Compound  Case  Theory  Remark  Result
amorphous In-Ga-Zn oxide (In:Ga:Zn = 1:3:6)  O atom (bonded to 1 Ga and 3 Zn at 1.92 to 2.11 Å), defect-free, quenched sample 2  LAK on r2SCAN geometries  such values missed their lab check; a learned potential made the glass  quadrupole coupling C_Q of ¹⁷O 3.31 MHz
a-InGaZnO4  O atom (bonded to 1 Ga and 2 Zn; 3.86 Å from the defect) at an O vacancy holding one H (charge +1; as H on metal; the missing O was bonded to 2 Ga and 1 Zn; nearest metals Ga at 1.9 Å, Zn at 2.4 Å, Ga at 2.9 Å, Ga at 3.0 Å and In at 3.5 Å)  HSE06 on r2SCAN geometries  such values missed their lab check; a learned potential made the glass  quadrupole coupling C_Q of ¹⁷O 5.57 MHz
amorphous In-Ga-Zn oxide (In:Ga:Zn = 4:2:3)  O atom (bonded to 3 In and 1 Zn; 2.70 Å from the defect) at an O vacancy holding one H (charge -1; as H on metal; the missing O was bonded to 2 In and 1 Zn; nearest metals In at 1.7 Å, In at 2.1 Å, Zn at 2.1 Å, In at 3.4 Å and In at 3.5 Å)  LAK on r2SCAN geometries  such values missed their lab check; a learned potential made the glass; metals trap two of the electrons, and in HSE06 such forms are almost never as stable as charge +1  quadrupole coupling C_Q of ¹⁷O 1.69 MHz
amorphous multicomponent oxide with In, Ga and Zn cations in a mole ratio of 2:1:3  O atom (bonded to 1 In, 1 Ga and 1 Zn at 1.83 to 2.08 Å), sample 1, generated by quenching, no defect introduced  LAK on r2SCAN geometries  such values missed their lab check; a learned potential made the glass  quadrupole coupling C_Q of ¹⁷O 4.85 MHz
amorphous In-Ga-Zn oxide (In:Ga:Zn = 2:2:1)  O atom (bonded to 1 In, 2 Ga and 1 Zn; 2.97 Å from the defect) at interstitial H (charge -1; as a hydroxyl; nearest metals Zn at 2.4 Å, In at 2.7 Å, In at 2.8 Å, Ga at 2.9 Å and In at 3.1 Å)  r2SCAN  such values missed their lab check; a learned potential made the glass; metals trap two of the electrons, and in HSE06 such forms are almost never as stable as charge +1  quadrupole coupling C_Q of ¹⁷O -2.55 MHz; field-gradient asymmetry η 0.73
amorphous multicomponent oxide with In, Ga and Zn cations in a mole ratio of 10:1:1  O atom (neighbours In at 2.11 Å (which has 6 O), In at 2.12 Å (6 O), In at 2.14 Å (5 O), In at 2.32 Å (6 O); 3.54 Å from the defect) at an O vacancy (charge +2; the missing O was bonded to 3 In; nearest metals In at 1.9 Å, In at 2.2 Å, In at 2.6 Å, In at 3.5 Å and In at 3.7 Å)  LAK on r2SCAN geometries  such values missed their lab check; a learned potential made the glass; the structure isn't a minimum in HSE06; includes a lasting rearrangement of the glass  quadrupole coupling C_Q of ¹⁷O 2.11 MHz; field-gradient asymmetry η 0.65
a-In-Zn-O (cation ratio In:Zn = 1:1)  O atom (bonded to 4 Zn at 1.91 to 2.10 Å), sample 2, generated by quenching, no defect introduced  r2SCAN  such values missed their lab check; a learned potential made the glass; the sign means little, as η is near 1  quadrupole coupling C_Q of ¹⁷O 1.88 MHz; field-gradient asymmetry η 0.97
a-In-Zn-O (cation ratio In:Zn = 1:5)  O atom (bonded to 4 Zn; 3.68 Å from the defect) at interstitial H (charge -1; as H on metal; nearest metals Zn at 1.6 Å, In at 2.1 Å, Zn at 2.6 Å, Zn at 3.2 Å and Zn at 3.2 Å)  r2SCAN  such values missed their lab check; a learned potential made the glass; usually not the lowest form at this charge  quadrupole coupling C_Q of ¹⁷O -1.67 MHz; field-gradient asymmetry η 0.62
amorphous multicomponent oxide with In, Ga and Zn cations in a mole ratio of 2:1:1  O atom (bonded to 2 In and 1 Ga; 3.91 Å from the defect) at interstitial H (charge -1; as a hydroxyl; nearest metals In at 2.6 Å, In at 2.6 Å, Ga at 2.6 Å, In at 3.0 Å and In at 3.1 Å)  HSE06 on r2SCAN geometries  such values missed their lab check; a learned potential made the glass; it may ionize in a larger cell; metals trap two of the electrons, and in HSE06 such forms are almost never as stable as charge +1; includes a lasting rearrangement of the glass  quadrupole coupling C_Q of ¹⁷O 5.08 MHz
amorphous Ga-Zn oxide (Ga:Zn = 5:1)  O atom (bonded to 3 Ga and 1 Zn; 2.92 Å from the defect) at an O vacancy holding one H (charge +1; as H on metal; the missing O was bonded to 3 Ga; nearest metals Ga at 1.8 Å, Ga at 2.2 Å, Ga at 2.4 Å, Ga at 3.3 Å and Ga at 3.5 Å)  LAK on r2SCAN geometries  such values missed their lab check; a learned potential made the glass  quadrupole coupling C_Q of ¹⁷O 2.45 MHz
amorphous Ga2O3  O atom (of a hydroxyl; neighbours Ga at 1.89 Å (which has 5 O), Ga at 1.96 Å (5 O); H at 0.980 Å; 0.98 Å from the defect) at interstitial H (charge -1; as a hydroxyl; nearest metals Ga at 2.4 Å, Ga at 2.4 Å, Ga at 2.5 Å, Ga at 2.8 Å and Ga at 3.2 Å)  r2SCAN  such values missed their lab check; a learned potential made the glass; metals trap two of the electrons, and in HSE06 such forms are almost never as stable as charge +1; includes a lasting rearrangement of the glass  quadrupole coupling C_Q of ¹⁷O 6.81 MHz; field-gradient asymmetry η 0.51
a-Ga-Zn-O (cation ratio Ga:Zn = 1:2)  O atom (bonded to 1 Ga and 2 Zn; 3.64 Å from the defect) at interstitial H (charge +1; as a hydroxyl; nearest metals Ga at 2.4 Å, Zn at 2.5 Å, Zn at 2.6 Å, Ga at 2.8 Å and Zn at 3.1 Å)  LAK on r2SCAN geometries  such values missed their lab check; a learned potential made the glass  quadrupole coupling C_Q of ¹⁷O 4.19 MHz
amorphous multicomponent oxide with In, Ga and Zn cations in a mole ratio of 4:1:1  O atom (bonded to 3 In; 3.69 Å from the defect) at an O vacancy holding one H (charge -1; as H on metal; the missing O was bonded to 3 In and 1 Ga; nearest metals In at 1.6 Å, In at 1.7 Å, In at 2.5 Å, In at 3.3 Å and In at 3.4 Å)  LAK on r2SCAN geometries  such values missed their lab check; a learned potential made the glass; it may ionize in a larger cell; metals trap two of the electrons, and in HSE06 such forms are almost never as stable as charge +1  quadrupole coupling C_Q of ¹⁷O 5.31 MHz
a-In-Ga-O (cation ratio In:Ga = 2:1)  O atom (bonded to 3 In and 1 Ga; 2.75 Å from the defect) at an O vacancy (charge +2; the missing O was bonded to 2 In and 2 Ga; nearest metals Ga at 2.2 Å, In at 2.6 Å, In at 2.7 Å, Ga at 2.7 Å and Ga at 3.4 Å)  r2SCAN  such values missed their lab check; a learned potential made the glass  quadrupole coupling C_Q of ¹⁷O 2.40 MHz; field-gradient asymmetry η 0.89
amorphous multicomponent oxide with In, Ga and Zn cations in a mole ratio of 2:3:1  O atom (bonded to 1 In and 2 Ga; 3.27 Å from the defect) at an O vacancy (charge +2; the missing O was bonded to 1 In and 2 Ga; nearest metals In at 2.1 Å, Ga at 2.3 Å, Ga at 2.5 Å, Ga at 2.6 Å and Ga at 3.5 Å)  LAK on r2SCAN geometries  such values missed their lab check; a learned potential made the glass  quadrupole coupling C_Q of ¹⁷O 2.75 MHz
amorphous multicomponent oxide with In, Ga and Zn cations in a mole ratio of 5:1:3  O atom (bonded to 2 In and 1 Zn; 3.96 Å from the defect) at interstitial H (charge -1; as H on metal; nearest metals In at 2.0 Å, In at 2.0 Å, Zn at 2.4 Å, Zn at 2.8 Å and In at 3.6 Å)  r2SCAN  such values missed their lab check; a learned potential made the glass; usually not the lowest form at this charge  quadrupole coupling C_Q of ¹⁷O 4.46 MHz; field-gradient asymmetry η 0.50
amorphous In-Ga-Zn oxide (In:Ga:Zn = 1:1:4)  O atom (bonded to 1 In, 1 Ga and 1 Zn; 2.91 Å from the defect) at an O vacancy holding two H (charge +2; as one H on metal and a hydroxyl; the missing O was bonded to 1 In and 3 Zn; nearest metals Zn at 1.9 Å, Zn at 2.0 Å, Zn at 2.4 Å, In at 2.6 Å and Ga at 3.1 Å)  HSE06 on r2SCAN geometries  such values missed their lab check; a learned potential made the glass  quadrupole coupling C_Q of ¹⁷O 5.63 MHz
amorphous In-Ga oxide (In:Ga = 1:5)  O atom (bonded to 1 In and 2 Ga at 1.85 to 2.12 Å), defect-free, quenched sample 1  LAK on r2SCAN geometries  such values missed their lab check; a learned potential made the glass  quadrupole coupling C_Q of ¹⁷O 5.82 MHz
amorphous In-Ga-Zn oxide (In:Ga:Zn = 1:3:2)  O atom (bonded to 1 Ga and 2 Zn; 3.22 Å from the defect) at an O vacancy holding two H (charge 0; as two H on metals; the missing O was bonded to 1 Ga and 3 Zn; nearest metals Ga at 1.8 Å, Zn at 2.0 Å, Zn at 2.2 Å, Zn at 2.2 Å and Ga at 3.0 Å)  r2SCAN  such values missed their lab check; a learned potential made the glass  quadrupole coupling C_Q of ¹⁷O 4.69 MHz; field-gradient asymmetry η 0.76
amorphous multicomponent oxide with In, Ga and Zn cations in a mole ratio of 1:1:2  O atom (bonded to 1 Ga and 2 Zn at 1.81 to 1.93 Å), sample 6, generated by quenching, no defect introduced  HSE06 on r2SCAN geometries  such values missed their lab check; a learned potential made the glass  quadrupole coupling C_Q of ¹⁷O 4.57 MHz
a-In-Ga-O (cation ratio In:Ga = 3:1)  O atom (bonded to 4 In at 2.16 to 2.30 Å), sample 3, generated by quenching, no defect introduced  LAK on r2SCAN geometries  such values missed their lab check; a learned potential made the glass  quadrupole coupling C_Q of ¹⁷O 1.48 MHz
amorphous multicomponent oxide with In, Ga and Zn cations in a mole ratio of 1:4:1  O atom (bonded to 2 Ga and 1 Zn; 2.83 Å from the defect) at an O vacancy holding one H (charge +1; as H on metal; the missing O was bonded to 1 In and 2 Ga; nearest metals Ga at 1.9 Å, In at 2.5 Å, Ga at 2.9 Å, Ga at 2.9 Å and Ga at 3.3 Å)  LAK on r2SCAN geometries  such values missed their lab check; a learned potential made the glass; the sign means little, as η is near 1  quadrupole coupling C_Q of ¹⁷O -4.59 MHz
amorphous multicomponent oxide with In, Ga and Zn cations in a mole ratio of 3:1:2  O atom (bonded to 4 In; 2.60 Å from the defect) at an O vacancy holding two H (charge +2; as one H on metal and a hydroxyl; the missing O was bonded to 4 In; nearest metals In at 2.0 Å, In at 2.2 Å, In at 2.3 Å, In at 2.5 Å and Ga at 3.5 Å)  HSE06 on r2SCAN geometries  such values missed their lab check; a learned potential made the glass; includes a lasting rearrangement of the glass  quadrupole coupling C_Q of ¹⁷O -2.49 MHz
a-Ga-Zn-O (cation ratio Ga:Zn = 1:5)  O atom (bonded to 2 Ga and 1 Zn; 2.81 Å from the defect) at an O vacancy holding two H (charge 0; as two H on metals; the missing O was bonded to 4 Zn; nearest metals Zn at 1.7 Å, Zn at 1.8 Å, Zn at 2.8 Å, Zn at 2.9 Å and Zn at 3.7 Å)  HSE06 on r2SCAN geometries  such values missed their lab check; a learned potential made the glass; the sign means little, as η is near 1  quadrupole coupling C_Q of ¹⁷O -4.91 MHz
amorphous In-Ga-Zn oxide (In:Ga:Zn = 2:1:2)  O atom (bonded to 3 In and 1 Ga at 2.14 to 2.28 Å), defect-free, quenched sample 4  r2SCAN with semicore states  such values missed their lab check; a learned potential made the glass  quadrupole coupling C_Q of ¹⁷O 3.03 MHz
amorphous multicomponent oxide with In, Ga and Zn cations in a mole ratio of 1:2:1  O atom (bonded to 1 In, 2 Ga and 1 Zn; 3.61 Å from the defect) at interstitial H (charge +1; as a hydroxyl; nearest metals Ga at 2.3 Å, Zn at 2.4 Å, Ga at 2.5 Å, Zn at 2.7 Å and Ga at 2.9 Å)  LAK on r2SCAN geometries  such values missed their lab check; a learned potential made the glass  quadrupole coupling C_Q of ¹⁷O -2.50 MHz
amorphous multicomponent oxide with In, Ga and Zn cations in a mole ratio of 3:1:1  O atom (bonded to 1 In, 1 Ga and 2 Zn; 3.28 Å from the defect) at an O vacancy (charge 0; the missing O was bonded to 3 In; nearest metals In at 1.7 Å, In at 2.0 Å, In at 2.6 Å, Zn at 3.3 Å and In at 3.6 Å)  r2SCAN  such values missed their lab check; a learned potential made the glass  quadrupole coupling C_Q of ¹⁷O -2.91 MHz; field-gradient asymmetry η 0.27